compound, symmetry, theory, result
hexagonal Zr-Ni compound ZrNi3, No. 194, r²SCAN, volumetric mass density 8.66 g/cm³; cohesion energy 5.35 eV atom⁻¹; N(E_F) 0.177 per eV per atom
TlInO2, R-3m, r²SCAN, volumetric mass density 9.43 g/cm³; energy above the lowest-energy combination of other phases 70 meV/atom; cohesion energy 3.88 eV atom⁻¹
rhombohedral ThB2C, No. 166, r²SCAN, volumetric mass density 8.89 g/cm³; cohesion energy 7.08 eV atom⁻¹; N(E_F) 0.169 per eV per atom
orthorhombic nickel palladium oxide (NiPd3O6), No. 71, r2SCAN+U, volumetric mass density 7.27 g/cm³; N(E_F) 0.156 per eV per atom